PBEsol predicts that Ni6FeMn in P4/mmm (-0.75% biaxial strain in the (110) plane) has a V/N of 10.6 A^3/atom.
SevenNet-l3i5 (machine-learned potential) predicts that MgGeTi2O6 in R3 (remark: without LO-TO splitting) has a highest optical phonon frequency at Γ of 618 cm⁻¹.